Simulation summary

orthorhombic La5RuSn2 (No. 55) by vdW-DF3-opt2 → density of states N(E) averaged over approximately EF ± 0.4 eV 0.904 states/eV per atom
rhombohedral N2ScY (No. 160), Si-on-N substitution (site 8 of 8), 1 in 24 by GGA-PBEsol (remark: doubtful: it relaxed to a cell whose proportions differ from the given one's by over 8%) → net spin magnetisation per cell 0.781 μ_B, max. atomic spin moment ms 0.236 μ_B
orthorhombic La8SSb2Se5 (No. 69), close pair by HSE12s → density of states N(E) averaged over approximately EF ± 0.4 eV 0.455 states/eV per atom
tetragonal BeCd2SeTe2(100) surface (No. 119), 8.5 Å film by HSE06 hybrid DFT → IP 5.62 eV